DFT results

According to RPBE, InAlPSb in Pmm2 (+2% biaxial strain in the (001) plane, other dimensions held) (remark: doubtful: the gap is so narrow that the bands may be crossed or inverted) has a calculated Eg (direct) of 0.142 eV. According to PBE0@PBE, ordered W0.75Mo0.25Se3 in P4 has a calculated Eg (direct) of 1.355 eV. At the PBE+D3(BJ) level, ordered In0.5Al1.5O3 in Cm shows a calculated Eg (direct) of 3.124 eV. According to DFT (PBE), ordered In0.5Al0.5As in P3m1 has a calculated Eg (direct) of 0.366 eV. According to HSE06 hybrid DFT, H4ScNF4 in I4/mcm (at 2 GPa) has a calculated Eg (direct) of 8.302 eV. According to HSE03, ordered PbHf0.5Ti0.5O3 in I4mm (at 7.5 GPa) has a calculated Eg (direct) of 3.518 eV. According to HSE06@PBE, LiBiZr2O6 in C2/m has a calculated Eg (direct) of 4.133 eV. According to HSE06@PBE, ordered Cd0.75Zn0.25S in Cmmm has a calculated Eg (direct) of 1.129 eV. At the DFT-LDA level, β-Sn3N4 (remark: doubtful: the gap is so narrow that the bands may be crossed or inverted) shows a calculated Eg (direct) of 0.097 eV. Measurements on Sn3N4 (γ, spinel, Fd-3m) find a band gap of 1.55 eV. According to DFT (PBEsol), Cu10Hg2Sb4S13 in I-42m (-1% biaxial strain in the (001) plane) (remark: doubtful: the gap is so narrow that the bands may be crossed or inverted) has a calculated Eg (direct) of 0.189 eV. According to WC, cubic CdS in F-43m has a calculated Eg (direct) of 0.972 eV. As measured, it has a band gap of 2.4 eV (sphalerite). According to HSE06@PBE, wurtzite ZnS in P63mc (+1.5% biaxial strain in the (10-10) plane, other dimensions held) has a calculated Eg (direct) of 3.250 eV. As measured, unstrained ZnS (2H, P63mc) has a band gap of 3.91 eV (2 K, gap at Gamma). According to DFT-LDA, ZnSnS2 in P-6m2 has a calculated Eg (direct) of 0.578 eV. According to DFT (PBE), ordered GaP0.6As0.4 in I-4m2 has a calculated Eg (direct) of 0.946 eV. Experiment gives GaP0.6As0.4 (alloy, F-43m) a smallest direct gap of 2.16 eV (polycrystal, 1e+17 carriers per cm³, 300 K, electroreflectance). At the HSE06 hybrid DFT level, AuBr in I41/amd shows a calculated Eg (direct) of 2.703 eV. According to r2SCANh, Ta2S5 in C2/m (remark: doubtful: the step to a band edge, which was taken from another method's bands, may not hold here) has a calculated Eg (direct) of 1.319 eV. According to mBJ, ScTaO4 in Cmc21 (+3% biaxial strain in the (001) plane) has a calculated Eg (direct) of 4.158 eV. According to DFT (PBE), zinc-blende SiGe in F-43m (+2.4% biaxial strain in the (110) plane, other dimensions held) has a calculated Eg (direct) of 0.693 eV. According to DFT (PBEsol), a sheet of TiSe2 (on the lattice of HfSe2) (remark: doubtful: the gap is so narrow that the bands may be crossed or inverted) has a calculated Eg (direct) of 0.151 eV. According to GW (G0W0 from PBE), GeSiO4 in F-43m (on the lattice of ZrSiO4) has a calculated Eg (direct) of 3.849 eV. At the r2SCAN+D3(BJ) level, ordered In0.75Ga0.25Te0.5Se0.5 in P3m1 (+1% uniaxial strain along [1-100]) shows a calculated Eg (direct) of 0.592 eV. According to revPBE, PbCdS2O6 in Pm (+1.5% biaxial strain in the (001) plane, other dimensions held) has a calculated Eg (direct) of 3.285 eV. According to HSE06 hybrid DFT, ordered In0.6Ga0.4N in R3m has a calculated Eg (direct) of 0.896 eV. At the HSE06@PBE level, BiAlO3 in I4/mcm (on the lattice of YAlO3) shows a calculated Eg (direct) of 2.817 eV.